DFT results

InGaAl2Sb4 [P-4m2]; DFT-LDA (remark: doubtful: it includes the strain energy of another functional's geometry); E_f: -0.1 eV per atom
Ca2WSeO8 [I-4]; DFT-LDA; electron band mass: 1.24 m_e